AlSb [F-43m, no. 216], tensile loading in the [100] direction, uniaxial stress state
functional: r2SCAN
transverse strain perpendicular to the loading direction and to [010] at 1% tensile strain: -0.3 %
transverse strain perpendicular to the loading direction and to [010] at 2.5% tensile strain: -0.8 %
transverse strain perpendicular to the loading direction and to [010] at 5% tensile strain: -1.5 %
transverse strain perpendicular to the loading direction and to [010] at 7.5% tensile strain: -2.1 %
transverse strain perpendicular to the loading direction and to [010] at 10% tensile strain: -2.7 %
transverse strain perpendicular to the loading direction and to [010] at 12.5% tensile strain: -3.2 %

GaP, Sn replacing P, charge state +1, S = 1, approximately C_3v symmetry
functional: DD-PBE0 on HSE06 geometries
remark: the ground state is unsure
total gallium spin population: 0.58 electrons
total phosphorus spin population: 0.91 electrons
total tin spin population: 0.50 electrons

MoP [P-6m2], free-standing 1.11 nm thick (0001) film, 7 atomic layers, both faces Mo-terminated, with 5.5 Cl atoms/nm² adsorbed in an ordered layer on the top face
functional: PBEsol on rescaled r2SCAN geometries
remark: this method missed its lab check on elements' work functions
electron work function W, mean of the top and bottom sides: 4.31 eV

gaseous SiH3(SH), name: (sulfanyl)silane
functional: G0W0@ωB97X-D3(BJ)//ωB97X-D3(BJ)
remark: not checked against measurements
binding energy of occupied level 7, counted from the highest, with levels of like energy grouped: 23.1 eV

O atom substituted for the As of an As dangling bond backed by one As, one Ga and one In, near the interface of Al₂O₃ on As-terminated In₀.₅Ga₀.₅As(001), in In₀.₅Ga₀.₅As, 1.3 Å from the lower As-terminated In₀.₅Ga₀.₅As(001)/Al₂O₃ interface (no. 2)
functional: HISS
remark: one site in one model; the defect moves or rebonds away from this site; not checked against measurements
passivation reaction energy (negative if exothermic) exchanging atoms with O2 molecules and grey As (Fermi level at mid-gap of In0.5Ga0.5As): -1.17 eV

TaN [P-6m2, no. 187], cleavage along a (10-10) plane decorated with O interstitials, WC-type lattice, O density 2.95 nm⁻² or 1 in 4 primitive plane cells, charge-neutral cell, cut between atomic layers 1.70 Å apart, exposing N on one side and Ta on the other
functional: r2SCAN
remark: not checked against measurements; r2SCAN probably overstates the clean faces' magnetism; the clean faces are a reconstruction, which may need heat to form
change in relaxed work of separation per O atom (bulk-to-surface segregation energy, negative if embrittling): -2.23 eV
relative change in relaxed W_sep vs. the pure crystal: -25.3 %
relaxed W_sep (total for the two surfaces): 3.12 J/m^2

amorphous In-Ga-Zn-O (In:Ga:Zn = 5:1:6), O atom (bonded to 3 In; 3.03 Å from the defect) at an O vacancy (charge +2; the missing O was bonded to 3 In; nearest metals In at 2.1 Å, In at 2.3 Å, In at 2.4 Å, In at 3.0 Å and In at 3.2 Å)
functional: HSE06 on r2SCAN geometries
remark: such values missed their lab check; a learned potential made the glass
¹⁷O NMR quadrupolar coupling parameter C_Q: 6.14 MHz

reactant complex of the gas-phase protolysis Sc(MeCp)3 + CH3OH → Sc(CH3O)(MeCp)2 + MeCpH, singlet; MeCpH: 1-methylcyclopentadiene
functional: PBE0-D3(BJ)//ωB97X-D3(BJ)
remark: not checked against measurements
H_rel (298 K, separated reactants as zero): -58.7 kJ mol⁻¹